Simulation summary

DFT (r2SCAN) predicts that dysprosium scandium sulfide (Dy3Sc2S7) in C2/m has a reflectivity for light of wavelength 450 nm of 23 %, a reflectivity for light of wavelength 550 nm of 19 %, a reflectivity for light of wavelength 633 nm of 15 % and a reflectivity for light of wavelength 650 nm of 14 %.
DFT (r2SCAN) gives Ta8Al7 intermetallic in P42/mnm a reflectivity for light of wavelength 450 nm of 55 %, a reflectivity for light of wavelength 550 nm of 56 %, a reflectivity for light of wavelength 633 nm of 57 % and a reflectivity for light of wavelength 650 nm of 57 %.
DFT (r2SCAN) gives zirconium rhodium silicide (Zr4Rh7Si6) in Im-3m a reflectivity for light of wavelength 450 nm of 51 %, a reflectivity for light of wavelength 550 nm of 49 %, a reflectivity for light of wavelength 633 nm of 53 % and a reflectivity for light of wavelength 650 nm of 55 %.
DFT (r2SCAN) gives La2RhPd3Al4 intermetallic in P-4m2 a reflectivity for light of wavelength 450 nm of 48 %, a reflectivity for light of wavelength 550 nm of 59 %, a reflectivity for light of wavelength 633 nm of 60 % and a reflectivity for light of wavelength 650 nm of 60 %.
DFT (r2SCAN) gives Ti2Pd9Ge in P4/mmm a reflectivity for light of wavelength 450 nm of 62 %, a reflectivity for light of wavelength 550 nm of 65 %, a reflectivity for light of wavelength 633 nm of 64 % and a reflectivity for light of wavelength 650 nm of 64 %.
DFT (r2SCAN) gives Y3ZnGa12 intermetallic in P4/mmm a reflectivity for light of wavelength 450 nm of 75 %, a reflectivity for light of wavelength 550 nm of 76 %, a reflectivity for light of wavelength 633 nm of 76 % and a reflectivity for light of wavelength 650 nm of 76 %.
DFT (r2SCAN) predicts that HfNbSn intermetallic in I4mm has a reflectivity for light of wavelength 450 nm of 52 %, a reflectivity for light of wavelength 550 nm of 51 %, a reflectivity for light of wavelength 633 nm of 53 % and a reflectivity for light of wavelength 650 nm of 54 %.
DFT (r2SCAN) predicts that palladium platinum phosphide (PdPt5P) in P4/mmm has a reflectivity for light of wavelength 450 nm of 53 %, a reflectivity for light of wavelength 550 nm of 59 %, a reflectivity for light of wavelength 633 nm of 61 % and a reflectivity for light of wavelength 650 nm of 62 %.
DFT (r2SCAN) gives lanthanum thorium nitride (LaTh3N4) in Cmmm a reflectivity for light of wavelength 450 nm of 10 %, a reflectivity for light of wavelength 550 nm of 18 %, a reflectivity for light of wavelength 633 nm of 59 % and a reflectivity for light of wavelength 650 nm of 65 %.
DFT (r2SCAN) predicts that lanthanum iridium zinc arsenide (La2Ir3ZnAs4) in P-4m2 has a reflectivity for light of wavelength 450 nm of 41 %, a reflectivity for light of wavelength 550 nm of 40 %, a reflectivity for light of wavelength 633 nm of 43 % and a reflectivity for light of wavelength 650 nm of 43 %.
DFT (r2SCAN) gives PdAu intermetallic in Pm-3m a reflectivity for light of wavelength 450 nm of 52 %, a reflectivity for light of wavelength 550 nm of 61 %, a reflectivity for light of wavelength 633 nm of 66 % and a reflectivity for light of wavelength 650 nm of 67 %.
DFT (r2SCAN) gives rhodium copper boride (Rh3CuB2) in C2/m a reflectivity for light of wavelength 450 nm of 48 %, a reflectivity for light of wavelength 550 nm of 55 %, a reflectivity for light of wavelength 633 nm of 58 % and a reflectivity for light of wavelength 650 nm of 58 %.
DFT (r2SCAN) gives Rh2Pt3 intermetallic in I4/mmm a reflectivity for light of wavelength 450 nm of 74 %, a reflectivity for light of wavelength 550 nm of 77 %, a reflectivity for light of wavelength 633 nm of 79 % and a reflectivity for light of wavelength 650 nm of 80 %.
DFT (r2SCAN) predicts that Hf2NbAu in P4/mmm has a reflectivity for light of wavelength 450 nm of 48 %, a reflectivity for light of wavelength 550 nm of 52 %, a reflectivity for light of wavelength 633 nm of 56 % and a reflectivity for light of wavelength 650 nm of 56 %.
DFT (r2SCAN) gives Y2In3Sn3 intermetallic in Pmmm a reflectivity for light of wavelength 450 nm of 68 %, a reflectivity for light of wavelength 550 nm of 72 %, a reflectivity for light of wavelength 633 nm of 72 % and a reflectivity for light of wavelength 650 nm of 72 %.
r²SCAN+rVV10 predicts that NH4Te2·NH3 in P1 has a reflectivity for light of wavelength 450 nm of 26 %, a reflectivity for light of wavelength 550 nm of 21 %, a reflectivity for light of wavelength 633 nm of 15 % and a reflectivity for light of wavelength 650 nm of 14 %.